Within RPBE on rescaled rev-vdW-DF2 geometries, inward diffusion of F at the Al-terminated RuAl(100) surface (the most weakly bound atom of an adsorbed layer of 9.8 F atoms/nm² (7 per cell), with the others left on the surface, from its most stable site on the surface to that up to 2.15 Å deep) (remark: not checked against measurements; the saddle leads to a state with another adatom moved) is found to have an overall barrier height excluding zero-point energy of 2.66 eV. Within RPBE//r2SCAN+rVV10, the ligand transfer F* + Si(CH3)3(NMe2) → NMe2* + SiF(CH3)3, which hands NMe2 to a top Sc atom (originally bonded to 5 F) on ScF3(100) (5-fold-coordinated site) (1.62 nm² surface cell) (remark: r2SCAN+rVV10 missed its lab check on barriers; the product has a lower form) is found to have an effective activation energy E_a,eff (largest uphill climb from any state to a later one, desorption included) of 2.06 eV. The etch step *Zn + *OH + HI(g) → *Zn-I + H2O(g) (HI turning OH into H2O) on hydroxylated wz-ZnO(0001) with 5.6 bridging OH per nm² (1.08 nm² surface cell) was studied in rev-vdW-DF2//r2SCAN+rVV10 (remark: not checked against measurements; a better way to the gas may need less; no saddle was found; the polar slab has an unscreened field), where its largest forward energy span between any two states of the reaction profile, including desorption equals 1.02 eV. N migration toward the interior of iridium at its stepped (211) surface (9.6 N/nm² adlayer (7/cell), weakest-bound atom, subsurface ≤ 2.15 Å deep → 2.15–4.3 Å deep, most stable site of each range, rest on the surface) was studied in RPBE on rescaled rev-vdW-DF2 geometries (remark: not checked against measurements), where its overall barrier height excluding zero-point energy equals 1.67 eV.